Computed values

r²SCAN-L predicts that LaPt3Al2 (P6/mmm) has a volume of 18.4 Å³/atom.
MACE-MPA-0 (machine-learned potential) predicts that PtAgCu2 (Fm-3m) has a volume of 14.4 Å³/atom.
PET-MAD-S 1.6 (machine-learned potential) gives Ba2LaPt3Sn3 (R32) a formation energy of -0.92 eV/atom.
DFT-r2SCAN predicts that ordered Ba0.25Sr0.75Al2 (P3m1) (same cell size and shape as BaCa3Al8) has a density of states within about 0.4 eV of the Fermi level of 0.443 states/eV per atom.